crystal, space group, system, functional, result
BiP3Se2Te4, "Imm2, orthorhombic", -, vdW-DF-C09, calculated bandgap 0.00 eV
Cd3HgTe4, P-43m, -, PBEsol, compression modulus 42 GPa
C15 Al2Sc, "Fd-3m, cubic", -, AM05, average DOS within approximately ±0.2 eV of the Fermi level 0.632 states/eV per atom
Ti5ZrN6, "C2/m, monoclinic", "+2.4% uniaxial strain along [010], other dimensions held", PBEsol, average DOS within approximately ±0.4 eV of the Fermi level 0.408 states/eV per atom; energy difference ΔE with respect to the unstrained lattice 8.771 meV per atom; axial stress under uniaxial loading (tensile positive) 11.56 GPa
ordered Zr0.75Ti0.25N, "Imma, orthorhombic", -, r²SCAN, average DOS within approximately ±0.4 eV of the Fermi level 0.382 states/eV per atom; energy relative to the P4/mmm ordering 0.293 meV per atom
Ga3B3N4As2, "P3m1, trigonal", on the lattice of Ga3B3N4P2, rev-vdW-DF2, nearest-neighbor distance averaged over all atoms 1.915 Å; first-shell ⟨d⟩ at the As site 2.726 Å
Ti2Nb3VN6, P3m1, -, LAK, calculated bandgap 0.00 eV
ordered Sn0.25Ge0.75Te, "C2/m, monoclinic", -, PBEsol, lattice parameter along the a axis 14.05 Å; cell length b 4.233 Å; c lattice constant 7.350 Å; theoretical density 6.537 g/cm³; nearest-neighbor distance averaged over all atoms 2.951 Å; lattice angle β of the conventional cell 100.2 °
SnSiO4, Cmmm, +2% biaxial strain in the (001) plane, HSE06@PBE, calculated bandgap 3.70 eV
CdMnTe2, Pm, -, rSCAN, max. atomic spin moment ms 4.274 μB
ordered MoS1.75Se0.25, "Pm, monoclinic", "-4.5% biaxial strain in the (001) plane, other dimensions held", PBE+D3(BJ), nearest-neighbor distance averaged over all atoms 2.380 Å; distance from selenium to the closest atom in its first coordination shell 2.497 Å; d_max from Se to its first coordination shell 2.497 Å
In3AuEu2, "Cmcm, orthorhombic", -, PBE+U, E_form -0.56 eV atom⁻¹